Task: estimate the r2SCAN result for Hf4MoN4 (I4/m).
Answer: shear modulus G 155 GPa and elastic modulus 387 GPa

Task: estimate the r2SCAN result for Y3MgAl (Cmcm).
Answer: shear modulus G 36 GPa and elastic modulus 89 GPa

Task: estimate the r²SCAN+rVV10 result for Th2NiC2 (I4/mmm).
Answer: shear modulus G 56 GPa and elastic modulus 148 GPa

Q: What does r2SCAN give for Ni6Si2B (P-62m)?
A: The shear modulus G is 87 GPa and the elastic modulus is 231 GPa.

Q: What does r2SCAN give for Nb3Ni2Si (Fd-3m)?
A: The shear modulus G is 64 GPa and the elastic modulus is 174 GPa.

Task: estimate the r2SCAN result for Ta4NbGe3 (I4/mcm).
Answer: shear modulus G 106 GPa and elastic modulus 272 GPa

Task: estimate the r2SCAN result for BaP3 (C2/m).
Answer: shear modulus G 25 GPa and elastic modulus 64 GPa

Q: What does r2SCAN give for B2 YIn?
A: The shear modulus G is 23 GPa and the elastic modulus is 62 GPa.

Q: What does r²SCAN+rVV10 give for Ti2MoZn (P4/mmm)?
A: The shear modulus G is 39 GPa and the elastic modulus is 108 GPa.

Task: estimate the r²SCAN+rVV10 result for BaSn3S4 (Pm).
Answer: shear modulus G 23 GPa and elastic modulus 57 GPa

Q: What does r2SCAN give for TlICl4 (Fddd)?
A: The shear modulus G is 5 GPa and the elastic modulus is 14 GPa.

Q: What does r²SCAN+rVV10 give for PbSn3Se4 (Pm)?
A: The shear modulus G is 19 GPa and the elastic modulus is 48 GPa.

Q: What does r²SCAN+rVV10 give for Ag2CdGeTe2Se2 (C2)?
A: The shear modulus G is 13 GPa and the elastic modulus is 36 GPa.

Task: estimate the r2SCAN result for Ti2Bi (I4/mmm).
Answer: shear modulus G 34 GPa and elastic modulus 89 GPa

Task: estimate the r²SCAN+U result for Ca2Sb2O7 (Imma).
Answer: shear modulus G 96 GPa and elastic modulus 240 GPa

Task: estimate the r2SCAN result for Ni3PdSi4 (Pm).
Answer: shear modulus G 81 GPa and elastic modulus 212 GPa